Computed values

## Hf2AlC MAX phase in P63/mmc, (10-10) surface, 11.2 Å film
HSE results
electronic density of states near the Fermi level (within about 0.2 eV): 0.374 states/eV per atom